Crystal  Symmetry  Functional  Alloy formation enthalpy from the P21 parent compounds Pt$_{2}$P$_{3}$N and Pt$_{2}$AsP$_{3}$ [meV atom⁻¹]
Pt$_{4}$AsP$_{6}$N  P1  HSE  46.12